DFT results

When the Rh(hfac)(CO)2* → Rh(hfac)(CO)* + CO* step on a rhodium(111) surface precovered with 23.5 boron atoms per nm² (1.57 nm² cell, hfac: hexafluoroacetylacetonate) is calculated with harmonic transition-state theory on r²SCAN+rVV10//rev-vdW-DF2 (remark: the same calculation in rev-vdW-DF2 missed its lab check on clean surfaces' barriers; the surface itself rearranges; the layer has a lower arrangement that the search missed; the barrier may be too high, as the path starts above the reactants' lowest state; the search may have missed a lower arrangement of the layer; the slab's lower magnetic state isn't used; may be too fast, as any rise to the separated fragments isn't counted), the log10 k_fwd (s⁻¹) at 200 °C is 6.2, the log10 k_fwd (s⁻¹) at 300 °C is 7.3 and the log10 k_fwd (s⁻¹) at 400 °C is 8.0.